DFT results

We ran HSE06 ΔSCF on r2SCAN+rVV10 geometries on a C atom (in C9H17N2O3Ti; bonded to H and 2 C; C-C 1.34 to 1.49 Å) of the adsorbed product of the step O-Ti(C5H5)(NMe2)2* + O3 → O-Ti(NMe2)2(C5H5O3)* (earlier: TiCp(NMe2)3 binds at O-H and loses NMe2 as HNMe2) on (101)-oriented α-cristobalite SiO₂ with a single-silanol surface concentration of 4.9 × 10¹⁴ cm⁻² (coverage 0.61 × 10¹⁴ cm⁻²) (remark: its lab check passed, but had no case like this; the product may have lower forms) and found that its EB(C 1s) (adsorbate-free surface E_vac = 0, calibrated to one experimental line) is 289.76 eV.
When a C atom (in C4H9S; bonded to 3 H and C) of reacted BuSH (split into C4H9S (on Zr) and H (on O)) on clean (1̄11) face of ZrO₂ in the monoclinic phase (coverage 0.75 × 10¹⁴ cm⁻²) is calculated with r2SCAN ΔSCF on r2SCAN+rVV10 geometries (remark: its lab check passed, but had no case like this; other products may be lower), the EB(C 1s) (adsorbate-free surface E_vac = 0, calibrated to one experimental line) is 289.88 eV.
We ran PBEsol ΔSCF on r2SCAN+rVV10 geometries on a C atom (bonded to H and 2 C, and to Ta of the surface; one of 2 alike) of intact adsorbed thiophene on bare cubic TaN(100), distorted (coverage 0.65 per nm²) (remark: its lab check passed, but had no case like this; the thin slab distorts; the surface is metastable, as it has a lower form; the slab is probably too thin, so it may be 0.4 eV off) and found that its C 1s core-level binding energy relative to EF (calibrated against one experimental peak) is 284.82 eV.
We ran r2SCAN ΔSCF on r2SCAN+rVV10 geometries on a C atom (in a molecule with no bond to the surface; bonded to H, 2 C and Ru; one of 10 alike) of intact adsorbed RuCp2 on amorphous InGaZnO₄ with a surface OH density of 6.9 nm⁻² (coverage 0.86 × 10¹⁴ cm⁻²) (remark: its lab check passed, but had no case like this; one small patch, and a learned potential made the glass; the surface is metastable, as it has a lower form) and found that its EB(C 1s) (adsorbate-free surface E_vac = 0, calibrated to one experimental line) is 289.60 eV.
When a C atom (in C4H13N2OSn; bonded to 3 H and N; one of 4 alike) of the adsorbed product of the step O-Sn(NMe2)3* + H2O → O-Sn(NMe2)2(OH)* + HNMe2 (earlier: Sn(NMe2)4 binds at O-H and loses NMe2 as HNMe2) on hydroxylated β-Ga2O3(010), with 5.8 terminal OH and 5.8 bridging OH per nm² (coverage 0.73 per nm²) is calculated with r2SCAN ΔSCF on r2SCAN+rVV10 geometries (remark: its lab check passed, but had no case like this; the product may have lower forms), the EB(C 1s) (adsorbate-free surface E_vac = 0, calibrated to one experimental line) is 290.84 eV.
We ran r2SCAN ΔSCF on r2SCAN+rVV10 geometries on a C atom (in C2H5; bonded to 2 H and C, and to Ti of the surface) of the adsorbed product of the step ZnEt2 → ZnEt* + Et* on clean rutile TiO₂(110) (coverage 0.87 × 10¹⁴ cm⁻²) (remark: its lab check passed, but had no case like this; the product may have lower forms) and found that its EB(C 1s) (adsorbate-free surface E_vac = 0, calibrated to one experimental line) is 288.70 eV.
When a C atom (bonded to 2 H, C and S) of intact adsorbed EtSH on hydroxylated monoclinic HfO2(-111), with 2.3 terminal OH, 2.3 bridging OH and 2.3 H2O per nm² (coverage 0.76 per nm²) is calculated with r2SCAN ΔSCF on r2SCAN+rVV10 geometries (remark: its lab check passed, but had no case like this), the EB(C 1s) (adsorbate-free surface E_vac = 0, calibrated to one experimental line) is 290.58 eV.
We ran HSE06 ΔSCF on r2SCAN+rVV10 geometries on a C atom (in C4H10AlO; bonded to H, O and 2 C) of the adsorbed product of the step AlMe2(OiPr) → AlMe(OiPr)* + Me* on clean wurtzite ZnO(101̄0) (coverage 0.75 × 10¹⁴ cm⁻²) (remark: its lab check passed, but had no case like this; the product may have lower forms) and found that its EB(C 1s) (adsorbate-free surface E_vac = 0, calibrated to one experimental line) is 291.65 eV.
When a C atom (in C9H24HfN3; bonded to 3 H and N; one of 3 alike) of the adsorbed product of the step O-H* + Hf(NEtMe)4 → O-Hf(NEtMe)3* + HNEtMe on chlorinated α-Al₂O₃(0001) surface holding 5.1 bridging OH and 5.1 terminal Cl per nm² (coverage 0.73 × 10¹⁴ cm⁻²) is calculated with HSE06 ΔSCF on r2SCAN+rVV10 geometries (remark: its lab check passed, but had no case like this; the product may have lower forms), the EB(C 1s) (adsorbate-free surface E_vac = 0, calibrated to one experimental line) is 292.22 eV.
When a C atom (in C8H12Pt; bonded to H, 2 C and Pt) of reacted Pt(MeCp)Me3 (split into C9H15Pt (on N and Si) and H (on N)) on clean β-Si₃N₄(0001) surface (coverage 0.67 × 10¹⁴ cm⁻²) is calculated with r2SCAN ΔSCF on r2SCAN+rVV10 geometries (remark: its lab check passed, but had no case like this; the surface is metastable, as it has a lower form; other products may be lower; less sure, as electrons probably drifted into a level that the hole pulls down), the EB(C 1s) (adsorbate-free surface E_vac = 0, calibrated to one experimental line) is 291.21 eV.
We ran HSE06 ΔSCF on r2SCAN+rVV10 geometries on a C atom (in C2H3O2; bonded to 2 O and C) of reacted acetic acid (split into C2H3O2 (on In) and H (on O)) on hydroxylated cubic bixbyite In₂O₃(111) (3.4 bridging OH/nm²) (coverage 0.56 × 10¹⁴ cm⁻²) (remark: other products may be lower; less sure, as electrons probably drifted into a level that the hole pulls down) and found that its EB(C 1s) (adsorbate-free surface E_vac = 0, calibrated to one experimental line) is 293.35 eV.
We ran PBEsol ΔSCF on r2SCAN+rVV10 geometries on a C atom (in C4H13N2Si; bonded to 3 H and N; one of 4 alike) of the adsorbed product of the step SiH(NMe2)3 → SiH(NMe2)2* + NMe2* on adsorbate-free Ge(100) with buckled Ge-Ge dimers in a p(2×2) arrangement (coverage 0.78 × 10¹⁴ cm⁻²) (remark: its lab check passed, but had no case like this; the product may have lower forms) and found that its EB(C 1s) (adsorbate-free surface E_vac = 0, calibrated to one experimental line) is 290.68 eV.
We ran r2SCAN ΔSCF on r2SCAN+rVV10 geometries on a C atom (in C3H7Cl2Si; bonded to 3 H and C) of reacted Si(nPr)Cl3 (split into C3H7Cl2Si (on Cu and O) and Cl (on Cu)) on clean Cu₂O(111) slab (coverage 0.81 × 10¹⁴ cm⁻²) (remark: its lab check passed, but had no case like this; another termination may be more stable; the surface is metastable, as it has a lower form; includes a rearrangement of the slab; other products may be lower) and found that its EB(C 1s) (adsorbate-free surface E_vac = 0, calibrated to one experimental line) is 289.71 eV.
We ran HSE06 ΔSCF on r2SCAN+rVV10 geometries on a C atom (bonded to 3 H and Al, and to Al of the surface; one of 2 alike) of intact adsorbed AlMe3 on F-covered AlN(0001) (3 F per 4 topmost Al) (coverage 1.00 × 10¹⁴ cm⁻²) (remark: its lab check passed, but had no case like this; the slab has an unscreened polarization field; the slab's own field lowers the top's lines by roughly 0.55 eV against the substrate's; a bond of the surface opens) and found that its EB(C 1s) (adsorbate-free surface E_vac = 0, calibrated to one experimental line) is 290.15 eV.
When a surface C atom (bonded to 3 Si, and to C of the adsorbate; 0.1 Å above the adsorbate-free surface's top heavy atom) beside intact adsorbed pyridine on adsorbate-free 4H-SiC(112̄0) surface (coverage 0.93 × 10¹⁴ cm⁻²) is calculated with r2SCAN ΔSCF on r2SCAN+rVV10 geometries, the EB(C 1s) (adsorbate-free surface E_vac = 0, calibrated to one experimental line) is 289.11 eV, the EB(C 1s) − EB(substrate C 1s) is 1.30 eV, the C 1s core-level shift excluding final-state screening, relative to the same line of the substrate is 1.35 eV and the C 1s XPS shift due to final-state effects, measured from the substrate's own peak is -0.05 eV.
When a C atom (bonded to 3 H and C; 5.1 Å above the adsorbate-free surface's top heavy atom; one of 3 alike) of intact adsorbed Mo(NtBu)2(NMe2)2 on Ru(0001)-(2×2) with 0.25 ML of O in hcp sites (coverage 0.57 × 10¹⁴ cm⁻²) is calculated with RPBE ΔSCF on r2SCAN+rVV10 geometries (remark: its lab check passed, but had no case like this; the hole is probably overscreened in this small cell; a charge-transfer final state, so the main line may lie higher), the C 1s core-level binding energy relative to EF (calibrated against one experimental peak) is 285.39 eV.
We ran r2SCAN ΔSCF on r2SCAN+rVV10 geometries on a C atom (in C6H5CoO; bonded to O and Co, and to Cu of the surface) of the adsorbed product of the step CoCp(CO)2 → Co(C5H5)(CO)* + CO* on clean (111) surface of copper (coverage 1.14 × 10¹⁴ cm⁻²) (remark: its lab check passed, but had no case like this; not fully relaxed in its magnetic state; the product may have lower forms) and found that its C 1s core-level binding energy relative to EF (calibrated against one experimental peak) is 285.70 eV.
When a C atom (in C11H24HfN3, which has no bond to the surface; bonded to H, 2 C and Hf; one of 5 alike) of reacted HfCp(NMe2)3 (turned into C11H24HfN3 (with H from the slab, with no bond to the surface)) on (111) surface of TiN with a full oxygen overlayer where the next nitrogen layer would lie and hydrogen on every third oxygen atom (coverage 0.62 × 10¹⁴ cm⁻²) is calculated with r2SCAN ΔSCF on r2SCAN+rVV10 geometries (remark: its lab check passed, but had no case like this; an idealized termination; other products may be lower; the hole is probably overscreened in this small cell; a charge-transfer final state, so the main line may lie higher), the C 1s core-level binding energy relative to EF (calibrated against one experimental peak) is 285.88 eV.
When a C atom (in C2H6N; bonded to 3 H and N; one of 2 alike) of the adsorbed product of the step Ti(NMe2)4 → Ti(NMe2)3* + NMe2* on W(110) slab with a p(2×1) array of O adatoms in threefold-coordinated hollows (½ monolayer) (coverage 0.88 × 10¹⁴ cm⁻²) is calculated with PBEsol ΔSCF on r2SCAN+rVV10 geometries (remark: its lab check passed, but had no case like this; the product may have lower forms), the C 1s core-level binding energy relative to EF (calibrated against one experimental peak) is 285.23 eV.
When a C atom (bonded to H and 2 C, and to Ru of the surface) of intact adsorbed (2,4-dimethylpentadienyl)(ethylcyclopentadienyl)ruthenium on clean RuAl(110) slab (coverage 1.00 × 10¹⁴ cm⁻²) is calculated with PBEsol ΔSCF on r2SCAN+rVV10 geometries (remark: its lab check passed, but had no case like this; partly dissociated, with a bond stretched by over 18%), the C 1s core-level binding energy relative to EF (calibrated against one experimental peak) is 284.26 eV.
When a C atom (bonded to H and 2 C, and to Mo of the surface) of intact adsorbed RuCp2 on clean (110) surface of molybdenum (coverage 0.89 × 10¹⁴ cm⁻²) is calculated with RPBE ΔSCF on r2SCAN+rVV10 geometries (remark: its lab check passed, but had no case like this; partly dissociated, with a bond stretched by over 18%), the C 1s core-level binding energy relative to EF (calibrated against one experimental peak) is 283.92 eV.
When a C atom (in CH2; bonded to 2 H, and to 2 Si of the surface) of reacted CH2 (inserted into a surface Si-Si bond) on Si(100)-(2×1), with one OH and one H on each dimer, and every OH on the same side of the row (coverage 0.85 per nm²) is calculated with r2SCAN ΔSCF on r2SCAN+rVV10 geometries (remark: the surface is metastable, as it has a lower form; other products may be lower), the EB(C 1s) (adsorbate-free surface E_vac = 0, calibrated to one experimental line) is 288.07 eV.
We ran r2SCAN ΔSCF on r2SCAN+rVV10 geometries on a C atom (in C5H7O2; bonded to 3 H and C; one of 2 alike) of reacted acetylacetone (enol) (split into C5H7O2 (on C) and H (on C)) on bare (100) face of diamond, reconstructed 2×1 with symmetric dimers (coverage 0.99 × 10¹⁴ cm⁻²) (remark: other products may be lower) and found that its EB(C 1s) (adsorbate-free surface E_vac = 0, calibrated to one experimental line) is 290.10 eV, its EB(C 1s) − EB(substrate C 1s) is -0.85 eV, its C 1s core-level shift excluding final-state screening, relative to the same line of the substrate is -1.85 eV and its C 1s XPS shift due to final-state effects, measured from the substrate's own peak is 1.00 eV.
When a C atom (bonded to H and 2 C, and to Rh of the surface; one of 4 alike) of intact adsorbed CpH on clean (111) surface of rhodium (coverage 1.01 × 10¹⁴ cm⁻²) is calculated with PBEsol ΔSCF on r2SCAN+rVV10 geometries (remark: its lab check passed, but had no case like this), the C 1s core-level binding energy relative to EF (calibrated against one experimental peak) is 283.85 eV.
When a C atom (bonded to H, 2 C and Ru; C-C 1.42 to 1.52 Å, C-Ru 2.23 Å; one of 2 alike) of intact adsorbed RuCp2 on clean GaN(101̄0) slab (coverage 1.01 × 10¹⁴ cm⁻²) is calculated with r2SCAN ΔSCF on r2SCAN+rVV10 geometries (remark: its lab check passed, but had no case like this; partly dissociated, with a bond stretched by over 18%), the EB(C 1s) (adsorbate-free surface E_vac = 0, calibrated to one experimental line) is 288.83 eV.
We ran RPBE ΔSCF on r2SCAN+rVV10 geometries on a C atom (in C6H18N3Ti; bonded to 3 H and N; C-N 1.44 Å) of the adsorbed product of the step Ti(NMe2)4 → Ti(NMe2)3* + NMe2* on clean (110) surface of tantalum (coverage 0.81 × 10¹⁴ cm⁻²) (remark: its lab check passed, but had no case like this; the product may have lower forms; the hole is probably overscreened in this small cell) and found that its C 1s core-level binding energy relative to EF (calibrated against one experimental peak) is 285.61 eV.
When a C atom (bonded to N and 3 C; one of 2 alike) of intact adsorbed W(NtBu)2(NMe2)2 on clean MgO(100) slab (coverage 0.57 × 10¹⁴ cm⁻²) is calculated with r2SCAN ΔSCF on r2SCAN+rVV10 geometries (remark: its lab check passed, but had no case like this), the EB(C 1s) (adsorbate-free surface E_vac = 0, calibrated to one experimental line) is 290.72 eV.
We ran PBEsol ΔSCF on r2SCAN+rVV10 geometries on a C atom (in C8H25HfN4; bonded to 3 H and N; C-N 1.44 Å; one of 6 alike) of reacted Hf(NMe2)4 (turned into C8H25HfN4 (with H from the slab, on O)) on Si₀.₅Ge₀.₅(100) slab with one Si-bound OH and one Ge-bound H per dimer, alternating between the two sides of the row (coverage 0.82 × 10¹⁴ cm⁻²) (remark: its lab check passed, but had no case like this; one random arrangement of the alloy; other products may be lower) and found that its EB(C 1s) (adsorbate-free surface E_vac = 0, calibrated to one experimental line) is 290.21 eV.
We ran r2SCAN ΔSCF on r2SCAN+rVV10 geometries on a C atom (in C2H5Zn; bonded to 2 H, C and Zn) of the adsorbed product of the step ZnEt2 → ZnEt* + Et* on bare Co(0001) (coverage 1.19 per nm²) (remark: its lab check passed, but had no case like this; the product may have lower forms; the hole is probably overscreened in this small cell) and found that its C 1s core-level binding energy relative to EF (calibrated against one experimental peak) is 283.26 eV.
We ran r2SCAN ΔSCF on r2SCAN+rVV10 geometries on a C atom (bonded to 2 F and 2 C; one of 4 alike) of intact adsorbed octafluorocyclobutane on clean C54-TiSi₂(001) (coverage 0.64 × 10¹⁴ cm⁻²) (remark: its lab check passed, but had no case like this; the thin slab distorts; the surface is metastable, as it has a lower form; at best metastable, as a reacted form is lower) and found that its C 1s core-level binding energy relative to EF (calibrated against one experimental peak) is 290.91 eV.
We ran HSE06 ΔSCF on r2SCAN+rVV10 geometries on a C atom (in C3H9Si; bonded to 3 H and Si, and to Y of the surface) of reacted SiMe3Cl (split into C3H9Si (on O and Y) and Cl (on Y)) on pristine bixbyite-type Y₂O₃(111) (coverage 0.52 × 10¹⁴ cm⁻²) (remark: its lab check passed, but had no case like this; other products may be lower) and found that its EB(C 1s) (adsorbate-free surface E_vac = 0, calibrated to one experimental line) is 289.68 eV.
We ran PBEsol ΔSCF on r2SCAN+rVV10 geometries on a C atom (in C6H18N3Si; bonded to 3 H and N; 4.7 Å above the adsorbate-free surface's top heavy atom; one of 5 alike) of reacted SiH(NMe2)3 (split into C6H18N3Si (on Pd) and H (on Pd)) on clean (111) surface of palladium (coverage 0.95 × 10¹⁴ cm⁻²) (remark: its lab check passed, but had no case like this; other products may be lower; the hole is probably overscreened in this small cell; a charge-transfer final state, so the main line may lie higher) and found that its C 1s core-level binding energy relative to EF (calibrated against one experimental peak) is 286.00 eV.